Simulation summary

We ran r2SCAN meta-GGA on an O atom (bonded to 2 In and 1 Ga; 2.82 Å from the defect) at an O vacancy holding one H (charge +1; as H on metal; the missing O was bonded to 2 Ga and 1 Zn; nearest metals Ga at 1.8 Å, Zn at 1.8 Å, Ga at 2.9 Å, Zn at 3.8 Å and Ga at 3.9 Å) in InGaZnO$_4$ in the amorphous phase (remark: such values missed their lab check; a learned potential made the glass) and found that its nuclear quadrupole coupling constant C_Q of ¹⁷O is 4.70 MHz and its η (EFG) is 0.41.